Computed values

At the HSE06 level, monoclinic Hg2MgBe2Se3Te2 (space group Cm) (remark: doubtful: it includes the strain energy of another functional's geometry) shows an energy of mixing from Hg2Be3Se3Te2 and Hg2Mg3Se3Te2 in the Cm structure of 39.42 meV/atom.